DFT results

* SiO2(101) (α-cristobalite, 4.9 single silanols/nm²), band of the bend of OH bonded to B (mixed with the B-O stretch of OH bonded to B; the lower in wavenumber of 2 such; one mode per cell) at the reacting site before the step B-O-H* + HfCl4 → B-O-HfCl3* + HCl (earlier: BCl3 binds at O-H and loses Cl as HCl, then H2O replaces the grafted group's Cl with OH, releasing HCl (twice)), 1.6 nm² cell: r2SCAN+rVV10 weight of the assigned motion in the band 60 %
* Ru(0001) covered by a quarter monolayer of hcp-hollow O in a (2×2) structure, band of the rock of CH3 bonded to N (mixed with the antisymmetric deformation of CH3 bonded to N; the higher in wavenumber of 2 such; 4 modes per cell) at the reacting site after the step Ti(NMe2)4 → Ti(NMe2)3* + NMe2*, 1.0 nm² cell: r2SCAN+rVV10 (remark: the product may have lower forms) weight of the assigned motion in the band 73 %
* amorphous InGaZnO4 with 6.9 OH per nm², band of the bend of OH bonded to two Zn (the higher in wavenumber of 2 such; one mode per cell) at the reacting site after the step O-H* + O-WF5* → (O)2WF4* + HF (earlier: WF6 binds at O-H and loses F as HF), 1.2 nm² cell: r2SCAN+rVV10 (remark: one small patch, and a learned potential made the glass; the product may have lower forms) weight of the assigned motion in the band 79 %
* β-Si3N4(0001) with 6.0 OH and 6.0 NH per nm², band of the bend of OH bonded to Si (one mode per cell) at the reacting site after the step O-H* + SiMe3(NMe2) → O-SiMe3* + HNMe2, 1.5 nm² cell: r2SCAN+rVV10 (remark: the product may have lower forms) weight of the assigned motion in the band 77 %
* H–Si(100)(2×1) with one Si–H bond per dimer atom, band of the wag of H bonded to Ru and Si (one mode per cell) at the reacting site after the step Si-H* + Ru(EtCp)(dmpd) → Si-Ru(EtCp)* + Hdmpd (dmpd = 2,4-dimethylpentadienyl), 1.2 nm² cell: r2SCAN+rVV10 (remark: the product may have lower forms) weight of the assigned motion in the band 69 %
* adsorbate-free Ir(111), band of the antisymmetric deformation of CH3 bonded to Pt (mixed with the antisymmetric deformation of CH3 bonded to C; antisymmetric deformation of CH3 bonded to Ir; 5 modes per cell) at the reacting site after the step Pt(MeCp)Me3 → Pt(MeCp)Me2* + Me*, 1.0 nm² cell: r2SCAN+rVV10 (remark: other bonds also changed, which the equation doesn't show; the product may have lower forms) weight of the assigned motion in the band 70 %